Sc₂Hf₂N₃ (C2/m) | r2SCAN+rVV10 | bulk modulus B_0: 194 GPa
Zn2GeSiN4 (P21) | r2SCANh | mean atomic volume: 11 A^3/atom
InTiS₂ (R-3m) | DFT-r2SCAN | G: 22 GPa | elastic modulus (E): 58 GPa
calcium orthostannate (Ca₂SnO₄) (Pbam) | derived from HSE06, and from the study of self-trapping (r2SCAN+rVV10, with the carrier's self-interaction removed), with any spin-orbit correction | theoretical E_g (incl. any SOC shift) − STH level depth: 3.00 eV